Computed values

reaction ring-C6* → chain-C6* on Al-terminated θ-CuAl2(001), chain-C6: a chain of bare carbon atoms, ring-C6: a ring of bare carbon atoms by harmonic transition-state theory on optB88-vdW//rev-vdW-DF2 (remark: the same calculation in rev-vdW-DF2 missed its lab check on barriers; the surface itself rearranges) -> log10(kf/s⁻¹) at 200 °C 1.5, log10(kf/s⁻¹) at 300 °C 3.6, log10(kf/s⁻¹) at 400 °C 5.2
elementary step Al(CH3)2Cl2* + * → Al(CH3)Cl2* + CH3* on Al-terminated RuAl(100) by harmonic transition-state theory on rev-vdW-DF2 (remark: this method missed its lab check on barriers) -> log10(kf/s⁻¹) at 200 °C 10.1, log10(kf/s⁻¹) at 300 °C 10.7, log10(kf/s⁻¹) at 400 °C 11.2, 300 °C reverse rate constant per site at unit coverages, log10(k/s⁻¹) 7.4
reaction Mo((CH3)3CN)2(NH2)* → Mo((CH3)3CNH)((CH3)3CN)(NH)* on Mo/N-terminated β-Mo2N(001) by harmonic transition-state theory on RPBE//rev-vdW-DF2 (remark: the program warned about an electronic state) -> log10(kf/s⁻¹) at 200 °C 1.7, log10(kf/s⁻¹) at 300 °C 3.8, log10(kf/s⁻¹) at 400 °C 5.3, log₁₀ of the backward rate constant kb (s⁻¹) at 300 °C 3.6
bond-breaking step NH3* → NH2* + hydrogen adatom on molybdenum (110) with a preadsorbed NH density of 7.1 nm⁻², 1.12 nm² cell by harmonic transition-state theory on rev-vdW-DF2 (remark: this method missed its lab check on clean surfaces' barriers; the layer rearranges into a lower form than its reference; the layer has a lower arrangement that the search missed; counts from the reactant's rearranged layer; the search may have missed a lower arrangement of the layer) -> log10(kf/s⁻¹) at 200 °C 7.6, log10(kf/s⁻¹) at 300 °C 8.4, log10(kf/s⁻¹) at 400 °C 9.1
reaction Ti(N(CH3)2)2(C2H5)Cl* + H* → Ti(N(CH3)2)2Cl* + C2H6* on Al-terminated Al3Ti(110) by harmonic transition-state theory on r²SCAN+rVV10//rev-vdW-DF2 (remark: the same calculation in rev-vdW-DF2 missed its lab check on barriers) -> log10 of the forward rate constant in s⁻¹ at 200 °C, per site at unit coverages 7.0, log10 of the forward rate constant in s⁻¹ at 300 °C, per site at unit coverages 8.2, log10 of the forward rate constant in s⁻¹ at 400 °C, per site at unit coverages 9.0, 300 °C reverse rate constant per site at unit coverages, log10(k/s⁻¹) -1.2
CHC* dissociation into CH* and C* on the Si-terminated NiSi2(111) surface by harmonic transition-state theory on r²SCAN+rVV10//rev-vdW-DF2 (remark: the same calculation in rev-vdW-DF2 missed its lab check on barriers; the surface itself rearranges) -> log10(kf/s⁻¹) at 200 °C -13.7, log10(kf/s⁻¹) at 300 °C -9.0, log10(kf/s⁻¹) at 400 °C -5.8, 300 °C reverse rate constant per site at unit coverages, log10(k/s⁻¹) 6.1
the reaction Ta(NH3)Cl4* → TaCl4* + NH3* on N-terminated ε-TaN(10-11) by harmonic transition-state theory on RPBE//rev-vdW-DF2 -> log10(kf/s⁻¹) at 200 °C 4.6, log10(kf/s⁻¹) at 300 °C 6.1, log10(kf/s⁻¹) at 400 °C 7.3, 300 °C reverse rate constant per site at unit coverages, log10(k/s⁻¹) -1.1
reaction AlH(hfac)* → Al(hfac)* + H* on Rh(111), hfac: hexafluoroacetylacetonate by harmonic transition-state theory on optB88-vdW//rev-vdW-DF2 (remark: the same calculation in rev-vdW-DF2 missed its lab check on barriers) -> log10(kf/s⁻¹) at 200 °C 12.5, log10(kf/s⁻¹) at 300 °C 12.7, log10(kf/s⁻¹) at 400 °C 12.8, 300 °C reverse rate constant per site at unit coverages, log10(k/s⁻¹) 12.8
surface step from the adsorbed cyclopentadienyl ring to the CHCHCHCHCH adsorbate on iridium (111) by harmonic transition-state theory on rev-vdW-DF2 (remark: this method missed its lab check on barriers) -> log10(kf/s⁻¹) at 200 °C 1.6, log10(kf/s⁻¹) at 300 °C 3.7, log10(kf/s⁻¹) at 400 °C 5.1, log₁₀ of the backward rate constant kb (s⁻¹) at 300 °C 4.2
the reaction SiI3N(CH3)2* → SiI2N(CH3)2* + I* on Si-terminated TiSi(210) (axes b < c < a) by harmonic transition-state theory on RPBE//rev-vdW-DF2 -> log10(kf/s⁻¹) at 200 °C 11.7, log10(kf/s⁻¹) at 300 °C 11.9, log10(kf/s⁻¹) at 400 °C 12.0, 300 °C reverse rate constant per site at unit coverages, log10(k/s⁻¹) -0.6, log10 of the reactive sticking probability at 300 °C -7.8
breakdown of O2 already adsorbed on mixed cobalt/silicon-terminated CoSi2(110) into 2 adsorbed oxygen atoms by harmonic transition-state theory on RPBE//rev-vdW-DF2 (remark: it probably has a faster way to split) -> log10(kf/s⁻¹) at 200 °C 12.7, log10(kf/s⁻¹) at 300 °C 12.7, log10(kf/s⁻¹) at 400 °C 12.8, 300 °C reverse rate constant per site at unit coverages, log10(k/s⁻¹) -23.8, log10 of the reactive sticking probability at 300 °C 0.0
reaction dmap* + N2H4* → Hdmap* + NH2NH* on Cu(111), Hdmap: 1-dimethylamino-2-propanol, dmap: 1-dimethylamino-2-propoxide by harmonic transition-state theory on optB88-vdW//rev-vdW-DF2 (remark: the same calculation in rev-vdW-DF2 missed its lab check on barriers) -> log10 of the forward rate constant in s⁻¹ at 200 °C, per site at unit coverages 6.6, log10 of the forward rate constant in s⁻¹ at 300 °C, per site at unit coverages 7.6, log10 of the forward rate constant in s⁻¹ at 400 °C, per site at unit coverages 8.3, 300 °C reverse rate constant per site at unit coverages, log10(k/s⁻¹) 11.1